Within r²SCAN+rVV10, the band of the bend of CH bonded to two C and Ru (mixed with the C-C stretch of CH bonded to two C and Ru; the 4th highest in wavenumber of 6 such; 2 modes per cell) at the reacting site after the step O-H* + RuCpEt(CO)2 → O-Ru(C5H5)(CO)2* + C2H6 on SiO2(101) (α-cristobalite, 4.9 single silanols/nm²) (cell area 1.6 nm²) (remark: such values missed their lab check in r2SCAN+rVV10; the product may have lower forms) is found to have an intensity-weighted average harmonic wavenumber of 1027 cm⁻¹ and a harmonic frequency with H replaced by D of 786 cm⁻¹. The band of the rock of CH3 bonded to N (the higher in wavenumber of 2 such; 4 modes per cell) at the reacting site after the step Hf(NMe2)4 → Hf(NMe2)3* + NMe2* on AlN(10-10) (bare) (cell area 0.9 nm²) was studied in PBEsol (remark: the product may have lower forms), where its intensity-weighted average harmonic wavenumber equals 1218 cm⁻¹. Within PBEsol, the band of the antisymmetric Al-C stretch of CH3 bonded to Al (mixed with the skeletal bend at Al bonded to two C and two O; one mode per cell) at the reacting site after the step O-H* + AlMe3 → O-AlMe2* + CH4 on InGaZnO4 (amorphous, surface OH: 6.9 nm⁻²) (cell area 1.2 nm²) (remark: such values missed their lab check in r2SCAN+rVV10; one small patch, and a learned potential made the glass; the product may have lower forms) is found to have a harmonic normal-mode frequency of 664 cm⁻¹. The band of the antisymmetric C-H stretch of CH3 bonded to Si (6 modes per cell) at the reacting site after the step O-H* + SiMe3(NMe2) → O-SiMe3* + HNMe2 on hydroxylated h-La2O3(0001) slab carrying 10.0 OH groups per nm² (cell area 1.2 nm²) was studied in rev-vdW-DF2 (remark: such values missed their lab check in r2SCAN+rVV10; one of several forms of this termination; the product may have lower forms), where its intensity-weighted average harmonic wavenumber equals 2989 cm⁻¹. Within r²SCAN+rVV10, the band of the symmetric N-H stretch of hydrogen-bonded NH2 bonded to Si (one mode per cell) at the reacting site before the step N-H* + Hf(NMe2)4 → N-Hf(NMe2)3* + HNMe2 on amorphous Si3N4 with 4.3 NH2 and 4.3 NH per nm² (1.2 nm² cell) (remark: such values missed their lab check in r2SCAN+rVV10; one small patch, and a learned potential made the glass) is found to have a harmonic normal-mode frequency of 3518 cm⁻¹ and a harmonic frequency with H replaced by D of 2543 cm⁻¹. The band of the C-H stretch of CH3 bonded to two Mo and Pt (the 3rd highest in wavenumber of 3 such; one mode per cell) at the reacting site after the step Pt(MeCp)Me3 → Pt(MeCp)Me2* + Me* on clean Mo(110) (cell area 1.1 nm²) was studied in r²SCAN+rVV10 (remark: such values missed their lab check in r2SCAN+rVV10; other bonds also changed, which the equation doesn't show; the product may have lower forms), where its harmonic normal-mode frequency equals 2206 cm⁻¹, its anharmonic wavenumber ν̃_anh (Morse approximation) equals 2071 cm⁻¹ and its harmonic frequency with H replaced by D equals 1608 cm⁻¹. The band of the C-O stretch of CO bonded to Mo (the higher in wavenumber of 2 such; one mode per cell) at the reacting site after the step Mo(CO)6 → Mo(CO)5* + CO* on clean Cu(111) (cell area 0.9 nm²) was studied in r²SCAN+rVV10 (remark: such values missed their lab check in r2SCAN+rVV10; the product may have lower forms), where its harmonic normal-mode frequency equals 2106 cm⁻¹. The band of the C-C stretch of CH bonded to two C and Rh (mixed with the bend of CH bonded to two C and Rh; the highest in wavenumber of 3 such; 2 modes per cell) at the reacting site after the step RuCp2 → Ru(C5H5)* + C5H5* on clean Rh(111) (cell area 1.0 nm²) was studied in PBEsol (remark: such values missed their lab check in r2SCAN+rVV10; the product may have lower forms), where its intensity-weighted average harmonic wavenumber equals 1273 cm⁻¹. Within r²SCAN+rVV10, the band of the Si-H stretch of SiH bonded to three Si (the higher in wavenumber of 2 such; one mode per cell) at the reacting site after the step Si-H* + Hf(MeCp)2Me(OMe) → Si-Hf(MeCp)2(OMe)* + CH4 on Si(100)-(2×1):H with one H bonded to each Si of every dimer (cell area 1.2 nm²) (remark: the product may have lower forms) is found to have a harmonic normal-mode frequency of 2200 cm⁻¹, an anharmonic wavenumber ν̃_anh (Morse approximation) of 2122 cm⁻¹ and a harmonic frequency with H replaced by D of 1582 cm⁻¹. Within PBEsol, the band of the Zr-O stretch of O bonded to Hf and Zr (mixed with the symmetric Hf-O stretch of O bonded to Hf and Zr; the higher in wavenumber of 2 such; one mode per cell) at the reacting site after the step O-H* + O-HfCl3* → (O)2HfCl2* + HCl (earlier: HfCl4 binds at O-H and loses Cl as HCl) on hydroxylated monoclinic ZrO2(-111), with 4.5 bridging OH per nm² (1.3 nm² cell) (remark: such values missed their lab check in r2SCAN+rVV10; the product may have lower forms) is found to have a harmonic normal-mode frequency of 718 cm⁻¹. The band of the antisymmetric Ga-N stretch of NH bonded to three Ga (mixed with the Ga-O stretch of OH bonded to Ga; 11 modes per cell) on OH/H-terminated GaN(10-10) (one OH on each surface Ga, one H on each surface N) (cell area 1.0 nm²) was studied in rev-vdW-DF2 (remark: less sure, as it couples to atoms that were held), where its intensity-weighted average harmonic wavenumber equals 576 cm⁻¹. Within r²SCAN, the arsenic-boron pair (As_{Ga}–B_{Ga}) in ZB GaAs (charge 0, Cs symmetry, local vibrational mode: the 2nd highest of 3) is found to have a mode frequency (harmonic) of 500 cm⁻¹, a harmonic frequency calculated in the 64-atom host supercell with one k-point of 511 cm⁻¹ and a harmonic vibrational frequency with the defect's ¹¹B replaced by ¹⁰B of 522 cm⁻¹.